First-principles data

crystal  space group  system  lab value  method  remark  theoretical band gap [eV]
Cr$_{3}$Si  Pm$\bar{3}$n  -  band gap 0 eV (A15, metallic, no gap)  r²SCAN  -  0.00
SnHgS  P3m1  -  -  DFT-LDA  doubtful: the gap is so narrow that the bands may be crossed or inverted  0.13
NiCuMg$_{2}$Ge$_{2}$  -  film, in (010) orientation,, film thickness ca. 12 Å, Miller indices {001} in the underlying tetragonal lattice, Cd substitution at the outermost Mg positions  -  HSE  -  0.00
ZnRh$_{2}$Nb(100)  I4/mmm  film 6.1 angstroms in thickness  -  optB88-vdW  -  0.00
Zn$_{4}$AuPt$_{3}$(110)  P4/mmm  film 4.0 angstroms in thickness  -  r²SCAN  -  0.00
Ga$_{3}$RuCa$_{2}$(10$\bar{1}$0)  P6$_{3}$/mmc  film 9.5 angstroms in thickness  -  MS-B86bl  -  0.00
Ga$_{2}$MgGeN$_{4}$(100)  I$\bar{4}$2m  film 9.2 angstroms in thickness  -  GGA-PBEsol  doubtful: the gap is so narrow that the bands may be crossed or inverted  0.10
CoRu$_{5}$Sc$_{6}$  Immm  -  -  HISS  -  0.00
LiNaTe(010)  Pnma  film 6.8 angstroms in thickness  -  GW (G₀W₀@PBEsol)  -  3.77
Al2Si2O7  P21/c  -  -  MS0  -  6.00
MnUBa$_{2}$S$_{6}$  Fm$\bar{3}$m  -  -  optB88-vdW+U  -  0.28
FeNi$_{3}$  R$\bar{3}$m  -  -  HSE  -  0.00